First-principles data

With OFR2, we obtain for trigonal Hf$_2$MoSe$_2$Te$_4$ (P3m1, #156) a DOS within ~0.2 eV of E$_F$ of 0.318 states/eV per atom.
Calculations on orthorhombic MgRuAl (Amm2, #38) with PBEsol yield a DOS within ~0.2 eV of E$_F$ of 0.399 states/eV per atom, an arithmetic mean of the Voigt and Reuss shear moduli of 60.55 GPa, a VRH Young's modulus of 157.0 GPa, a Hill-averaged Poisson ratio of 0.297, a polycrystalline longitudinal sound velocity of 6.057 km/s and an isotropic aggregate V$_S$ of 3.256 km/s.
Calculations on rhombohedral ordered InAs$_{0.2}$Sb$_{0.8}$ (R3m, #160) with AM05 yield a DOS within ~0.2 eV of E$_F$ of 0.047 states/eV per atom.
Calculations on monoclinic Al$_4$N$_2$PAs (Cm, #8) with HSE06 yield a DOS within ~0.2 eV of E$_F$ of 0.033 states/eV per atom.
With HISS+SOC, we obtain for tetragonal SrAu$_2$Zn$_2$ (P4/nmm, #129) a DOS within ~0.2 eV of E$_F$ of 0.375 states/eV per atom.
Calculations on Rh4Ga3Ge (R3) (on the lattice of Co4Ga3Ge) with optPBE-vdW yield a DOS within ~0.2 eV of E$_F$ of 0.456 states/eV per atom.
Calculations on monoclinic ordered TiSi$_{0.5}$Ge$_{0.5}$ (C2/m, #12) (+1% (100) biaxial strain) with WC yield a DOS within ~0.2 eV of E$_F$ of 0.567 states/eV per atom.
Calculations on trigonal Rh$_2$In$_3$ (P-3m1, #164) with LDA yield a DOS within ~0.2 eV of E$_F$ of 0.654 states/eV per atom.
With r2SCAN, we obtain for cubic YPt$_7$ (Fm-3m, #225) (fixed ScPt$_7$ cell) (remark: doubtful) a DOS within ~0.2 eV of E$_F$ of 0.905 states/eV per atom.
Calculations on tetragonal AgRu (P4/mmm, #123) with vdW-DF2 yield a DOS within ~0.2 eV of E$_F$ of 1.615 states/eV per atom, a Fermi velocity averaged over the Fermi surface of 3.198 10⁵ m/s and a largest on-site spin moment of 0.001 Bohr magnetons.
Calculations on Heusler-type Mn$_3$Si with r2SCAN yield a DOS within ~0.2 eV of E$_F$ of 0.594 states/eV per atom, a Fermi velocity averaged over the Fermi surface of 2.649 10⁵ m/s, a spin polarization around the Fermi energy of 55.17 %, an arithmetic mean of the Voigt and Reuss shear moduli of 59.57 GPa, a VRH Young's modulus of 157.9 GPa and a C$_{11}$ of 165.4 GPa.
With vdW-DF3-opt1, we obtain for hexagonal Ti$_3$MoCo$_3$Al (P-6m2, #187) a DOS within ~0.2 eV of E$_F$ of 1.003 states/eV per atom.
With r2SCAN, we obtain for hexagonal SnTe$_2$ (P6$_3$mc, #186) (remark: doubtful) a DOS within ~0.2 eV of E$_F$ of 0.327 states/eV per atom.
With r2SCAN, we obtain for monoclinic NbSn$_2$S$_6$ (C2/m, #12) a DOS within ~0.2 eV of E$_F$ of 0.209 states/eV per atom.
Calculations on La2W2C3 (C2/m) with SCAN yield a DOS within ~0.2 eV of E$_F$ of 0.350 states/eV per atom.
With r2SCAN, we obtain for tetragonal TbCuAs$_2$ (P4/nmm, #129) (+0.75% (001) biaxial strain) a DOS within ~0.2 eV of E$_F$ of 1.226 states/eV per atom, a spin polarization around the Fermi energy of -78.73 %, a largest on-site spin moment of 5.989 Bohr magnetons, an energy difference ΔE with respect to the unstrained lattice of 1.123 meV/atom and an average of the two in-plane principal stresses (tension taken as positive) of 1.300 GPa.